Within r²SCAN, RuCoGeSi (P21, no. 4) is found to have a density of electronic states g(E) within roughly 0.2 eV on either side of the Fermi level of 0.080 states/eV per atom, a spin polarisation of the electronic states near the Fermi level of 21.89 % and a maximum site-projected spin moment of 1.043 μB.

A (010)-oriented surface of TiMo2 (P21/m, no. 11) (8.8 Å thin film) was studied in GGA-PBE, where its density of electronic states g(E) within roughly 0.2 eV on either side of the Fermi level equals 1.078 states/eV per atom.

A (110)-oriented surface of Cu2InAl3 (Fmm2, no. 42) (8.6 Å thin film) was studied in PBEsol+D3(BJ) (remark: doubtful), where its density of electronic states g(E) within roughly 0.2 eV on either side of the Fermi level equals 0.359 states/eV per atom.

Within LDA, Ca3Sr (Pm-3m, no. 221) is found to have a density of electronic states g(E) within roughly 0.2 eV on either side of the Fermi level of 1.125 states/eV per atom.

rock-salt ScN (Fm-3m) was studied in PW91, where its density of electronic states g(E) within roughly 0.2 eV on either side of the Fermi level equals 0.021 states/eV per atom.

The (110) surface of Ni2MgSn (Fm-3m) (8.6 Å film) was studied in r²SCAN, where its density of electronic states g(E) within roughly 0.2 eV on either side of the Fermi level equals 0.532 states/eV per atom.

hcp Sc (P63/mmc) was studied in GGA-PBEsol, where its density of electronic states g(E) within roughly 0.2 eV on either side of the Fermi level equals 2.023 states/eV per atom and its average vF equals 2.260 10⁵ m/s.

A (100)-oriented surface of NbWO4 (P-421m, no. 113) (4.9 Å thin film) was studied in GGA-PBE, where its density of electronic states g(E) within roughly 0.2 eV on either side of the Fermi level equals 0.448 states/eV per atom.

A (010)-oriented surface of TiMo (Cmmm, no. 65) (11.6 Å thin film) was studied in LDA, where its density of electronic states g(E) within roughly 0.2 eV on either side of the Fermi level equals 1.135 states/eV per atom.

Within GGA-PBE, a (10-10)-oriented surface of Zr2TiN3 (P-3m1, no. 164) (8.2 Å thin film) is found to have a density of electronic states g(E) within roughly 0.2 eV on either side of the Fermi level of 0.535 states/eV per atom.

A (11-20) film of Ca2N (about 9 Å thick, with Sr for the outermost Ca) was studied in GGA-PBE, where its density of electronic states g(E) within roughly 0.2 eV on either side of the Fermi level equals 0.387 states/eV per atom.

A (001)-oriented surface of Au3In (Pmmn, no. 59) (10.2 Å thin film) was studied in LDA, where its density of electronic states g(E) within roughly 0.2 eV on either side of the Fermi level equals 0.355 states/eV per atom.

Within GGA-PBE, a (100)-oriented surface of Ni2CuSn (Ama2, no. 40) (4.2 Å thin film) (remark: doubtful) is found to have a density of electronic states g(E) within roughly 0.2 eV on either side of the Fermi level of 0.678 states/eV per atom.

The (100) surface of YNi2B2C (I4/mmm) (3.5 Å film) was studied in r²SCAN, where its density of electronic states g(E) within roughly 0.2 eV on either side of the Fermi level equals 0.471 states/eV per atom.

A (100)-oriented surface of TaW (Cmmm, no. 65) (9.6 Å thin film) was studied in GGA-PBEsol, where its density of electronic states g(E) within roughly 0.2 eV on either side of the Fermi level equals 1.236 states/eV per atom.

Within PBE+SOC, the (110) surface of B2 RuTi (Pm-3m) (6.5 Å film) is found to have a density of electronic states g(E) within roughly 0.2 eV on either side of the Fermi level of 0.761 states/eV per atom.

Within GGA-PBE, TaNbRu2 (P4/mmm, no. 123) is found to have a density of electronic states g(E) within roughly 0.2 eV on either side of the Fermi level of 0.881 states/eV per atom, an average vF of 3.970 10⁵ m/s, a GH of 83.68 GPa, an isotropic Young's modulus in the Voigt–Reuss–Hill (VRH) scheme of 224.4 GPa, a stiffness matrix element C11 of 395.9 GPa and a stiffness matrix element C12 of 141.7 GPa.

Within LDA, a (100) film of ThAgPO (about 8 Å thick (on the ordered crystal's own axes)) is found to have a density of electronic states g(E) within roughly 0.2 eV on either side of the Fermi level of 0.150 states/eV per atom.

C40 NbSi2 (P6222) was studied in GGA-PBEsol, where its density of electronic states g(E) within roughly 0.2 eV on either side of the Fermi level equals 0.369 states/eV per atom.

The (010) surface of CuAl3 (R-3m) (7.0 Å film) was studied in GGA-PBEsol (remark: doubtful), where its density of electronic states g(E) within roughly 0.2 eV on either side of the Fermi level equals 0.358 states/eV per atom.

A (110)-oriented surface of B2 ScAg (Pm-3m, no. 221) (7.2 Å thin film) was studied in GGA-PBEsol, where its density of electronic states g(E) within roughly 0.2 eV on either side of the Fermi level equals 1.179 states/eV per atom.

Within LDA, Ta (Im-3m, no. 229) is found to have a density of electronic states g(E) within roughly 0.2 eV on either side of the Fermi level of 1.375 states/eV per atom and an average vF of 5.854 10⁵ m/s.

An atomically thin sheet of Mn2SbPSe6 (R3, no. 146) (2 layers thick) was studied in r²SCAN, where its density of electronic states g(E) within roughly 0.2 eV on either side of the Fermi level equals 0.295 states/eV per atom, its spin polarisation of the electronic states near the Fermi level equals 98.78 % and its maximum site-projected spin moment equals 4.048 μB.

Within GGA-PBEsol, a (010)-oriented surface of E-phase TiNiSi (3.6 Å thin film) is found to have a density of electronic states g(E) within roughly 0.2 eV on either side of the Fermi level of 0.890 states/eV per atom.

CoPtAl2 (Pmc21, no. 26) was studied in GGA-PBE, where its density of electronic states g(E) within roughly 0.2 eV on either side of the Fermi level equals 0.594 states/eV per atom.

A (010)-oriented surface of CoNiGeSi (Pmc21, no. 26) (5.9 Å thin film) was studied in GGA-PBE, where its density of electronic states g(E) within roughly 0.2 eV on either side of the Fermi level equals 0.544 states/eV per atom.

A (111)-oriented surface of Pd (20.1 Å thin film) was studied in RPBE, where its density of electronic states g(E) within roughly 0.2 eV on either side of the Fermi level equals 2.150 states/eV per atom.

PdNi (Pmmn, no. 59) was studied in vdW-DF-cx, where its density of electronic states g(E) within roughly 0.2 eV on either side of the Fermi level equals 1.661 states/eV per atom, its spin polarisation of the electronic states near the Fermi level equals -80.77 % and its maximum site-projected spin moment equals 0.810 μB.

Within GGA-PBE, a (0001)-oriented surface of Mn3Ge (P63/mmc, no. 194) (6.3 Å thin film) is found to have a density of electronic states g(E) within roughly 0.2 eV on either side of the Fermi level of 1.119 states/eV per atom, a spin polarisation of the electronic states near the Fermi level of 3.57 % and a maximum site-projected spin moment of 2.337 μB.

Within rev-vdW-DF2, a (110)-oriented surface of TaNbC2 (P4/mmm, no. 123) (8.9 Å thin film) (remark: doubtful) is found to have a density of electronic states g(E) within roughly 0.2 eV on either side of the Fermi level of 0.415 states/eV per atom.

A (100)-oriented surface of NbNiAl2 (I-4m2, no. 119) (7.6 Å thin film) was studied in GGA-PBE, where its density of electronic states g(E) within roughly 0.2 eV on either side of the Fermi level equals 0.907 states/eV per atom.

A (100)-oriented surface of Ta2AsP (Imm2, no. 44) (10.1 Å thin film) was studied in GGA-PBE, where its density of electronic states g(E) within roughly 0.2 eV on either side of the Fermi level equals 0.443 states/eV per atom.